Compound	System	Functional	Remark	Result
bare Ag(111) surface	ordered monolayer of the phosphonic acid C8H19O3P (R-PO(OH)2 → RPO3H* + ½ H2, R = octyl), surface density 4.63 molecules per nm², 1 in each cell	rev-vdW-DF2	not checked against measurements	average reaction energy per adsorbate (uncoated surface and gas as reference, negative = favourable) -1.62 eV; areal reaction energy ΔE/A (uncoated surface and gas as reference, ΔE < 0 favorable) -7.5 eV/nm²; substrate work function before coating 4.77 eV
bare Ru(0001)	ordered monolayer of the phosphonic acid C12H27O3P (R-PO(OH)2 → RPO3* + H2, R = dodecyl), 4.54 molecules per nm², 2 per cell	optB88-vdW on rev-vdW-DF2 geometries	not checked against measurements	average reaction energy per adsorbate (uncoated surface and gas as reference, negative = favourable) -3.37 eV
adsorbate-free α-Al2O3(0001)	ordered monolayer of the phosphonic acid C18H39O3P (R-PO(OH)2 → RPO3H* + H*, R = octadecyl, H* on a surface anion), surface density 3.41 molecules per nm², 2 in each cell	optB88-vdW on rev-vdW-DF2 geometries	not checked against measurements; protons moved, so the layer isn't quite the equation's product; includes a rearrangement of the surface	average reaction energy per adsorbate (uncoated surface and gas as reference, negative = favourable) -5.73 eV
bare W(110) surface	ordered monolayer of the thiol C6H6S (R-SH → RS* + ½ H2, R = phenyl), surface density 4.72 molecules per nm², 2 in each cell	optB88-vdW on rev-vdW-DF2 geometries	not checked against measurements	average reaction energy per adsorbate (uncoated surface and gas as reference, negative = favourable) -2.74 eV